Computed values

compound  space group  system  method  result
ordered Sn₀.₅Ge₀.₅  R-3m, #166  -  LDA  density of states at the Fermi level 0.187 states/eV per atom
YGa₂  P6/mmm, #191  -  WC  density of states at the Fermi level 0.410 states/eV per atom; mean Fermi velocity 6.561 10⁵ m/s
TiZrGe2  Amm2  on the lattice of TiTaGe2  LDA  density of states at the Fermi level 0.889 states/eV per atom; mean Fermi velocity 3.633 10⁵ m/s
SnReS₂Se₂  P3m1, #156  -  PBEsol  density of states at the Fermi level 0.503 states/eV per atom